First-principles data

Task: estimate the ωB97M-V//ωB97X-D3(BJ) result for H loss from Si(O)HBr⁺ to give SiOBr⁺ in the gas phase (remark: not checked against measurements; the ion is at best metastable).
Answer: reaction energy for dissociation at 0 K 2.07 eV

Task: estimate the ωB97M-V//ωB97X-D3(BJ) result for the gas-phase dissociation TaCl(OMe)⁻ → Ta(OMe) + Cl⁻ (remark: not checked against measurements; a ground state's spin is unsure).
Answer: reaction energy for dissociation at 0 K 2.67 eV

Q: What does ωB97M-V//ωB97X-D3(BJ) give for the gas-phase dissociation Rh(acac)(C2H4)⁻ → Rh(C2H4)⁻ + acac (acac: acetylacetonato) (remark: not checked against measurements; spin-contaminated)?
A: The reaction energy for dissociation at 0 K is 4.12 eV.

Q: What does ωB97M-V//ωB97X-D3(BJ) give for the gas-phase dissociation Ru(EtCp)⁺ → Ru⁺ + EtCp (remark: not checked against measurements; unsure, as CCSD(T) disagrees; an atom's spin-orbit lowering may be too small)?
A: The reaction energy for dissociation at 0 K is 4.63 eV.

Task: estimate the ωB97M-V//ωB97X-D3(BJ) result for the gas-phase dissociation CrOBr3⁻ → CrBr3 + O⁻ (remark: not checked against measurements; unsure, as CCSD(T) disagrees).
Answer: reaction energy for dissociation at 0 K 6.80 eV

Task: estimate the ωB97M-V//ωB97X-D3(BJ) result for the splitting of the free BrCl⁺ molecular ion into a singly charged bromine cation and a neutral chlorine atom (remark: not checked against measurements).
Answer: reaction energy for dissociation at 0 K 3.08 eV

Q: What does ωB97M-V//ωB97X-D3(BJ) give for the gas-phase dissociation CuCp⁻ → Cu + Cp⁻ (remark: not checked against measurements; a structure keeps a stray imaginary mode)?
A: The reaction energy for dissociation at 0 K is 1.32 eV.

Q: What does ωB97M-V//ωB97X-D3(BJ) give for the gas-phase dissociation BH2(vinyl)⁺ → BH(vinyl)⁺ + H (remark: not checked against measurements)?
A: The reaction energy for dissociation at 0 K is 1.42 eV.